Calculated properties

crystal & system & method & remark & Hf 4f7/2 BE (vs. E_vac of the adsorbate-free surface, one-point calibration to experiment) [eV] \\
\hline
am-HfO2 with a surface F concentration of 6.7 at./nm² & surface Hf atom (bonded to 6 O, and to Cl of the adsorbate; 3.9 Å below the adsorbate-free surface's top heavy atom) beside intact adsorbed TiCl4, surface concentration Γ = 0.84 nm⁻² & r²SCAN ΔSCF on r²SCAN+rVV10 geometries & its lab check passed, but had no case like this; one small patch, and a learned potential made the glass; the surface is metastable, as it has a lower form; its calibration, in a metal, may not carry over; a bond of the surface opens; less sure for a transition metal in a compound & 22.43 \\